Simulation summary

According to HSE06@PBE, the 2H-AlP(10-10) surface (13.4 Å thick layer) has an EA of 3.68 eV.

According to DFT (r2SCAN), a neutral Na vacancy defect (VNa) in NaBiF6 (sodium bismuth fluoride) (No. 225) (32 atoms/cell) (remark: doubtful) has a calculated largest Eg near the Fermi energy of 3.522 eV.

According to DFT-PBEsol, Os2CrFeSb6As2 (Cm) has an electronic DOS in a window of about ±0.4 eV centered on the Fermi energy of 0.309 states/eV per atom, a spin polarisation near the Fermi level of -11.54 %, a maximum atom-resolved spin moment of 2.095 μ_B and an energy of mixing ΔE_mix (reference states: OsFeSb3As and OsCrSb3As, both in space group Pm) of -5.540 meV/atom.

According to DFT-PBEsol, Zn substituting for Ga in ScInGa2O6 (P-3m1) (1 in 6) has an a-axis length of 3.325 Å, a c lattice constant of 11.84 Å, a mean dopant-site bond length (CN = 5) of 1.981 Å and a volumetric strain based on volume per atom of 0.473 %.

At the LAK level, PdPtTe2 (palladium platinum telluride) (No. 11) shows an electronic DOS in a window of about ±0.4 eV centered on the Fermi energy of 0.458 states/eV per atom.

At the DFT-PBEsol level, a nanosheet of Mo2S5SeW shows a mean nearest-neighbor separation of 2.406 Å, a vertical height h between the lowest and highest atoms of 3.282 Å, an a-axis length of 5.477 Å, a b-axis lattice constant of 9.486 Å, an average nearest-neighbor distance around Mo (CN = 6) of 2.415 Å and an average nearest-neighbor distance around W (CN = 6) of 2.415 Å.

At the DFT (r2SCAN) level, the intermetallic RuIrCo3(110) surface (No. 107) (7.4 Å thick layer) shows a calculated band-gap energy of 0.00 eV.

At the SevenNet-0 (machine-learned potential) level, In replacing Sn (InSn) (site 3 of 5) in ordered Sn0.5Ge0.4Si0.1 (No. 8) (1 in every 15 substituted) shows a substitutional energy of 0.14 eV.

According to WC, GeO12Si4Sn (No. 5) has a calculated band-gap energy of 3.08 eV.

At the DFT-PBEsol level, Rb4PtPdC4 (rubidium platinum palladium carbide) (No. 164) shows a calculated Eg (direct) of 1.283 eV.

At the DFT-PBE level, TaCrMoC3 (tantalum chromium molybdenum carbide) (No. 156) (at a (0001) biaxial strain of +1%) shows an electronic DOS in a window of about ±0.4 eV centered on the Fermi energy of 0.506 states/eV per atom, a spin polarisation near the Fermi level of 9.74 % and a maximum atom-resolved spin moment of 1.594 μ_B.

At the revPBE+D3(BJ) level, a nanosheet of ordered InSe0.5S0.5 (No. 164) (number of layers: 1) shows a cleaving energy of 0.46 J m⁻².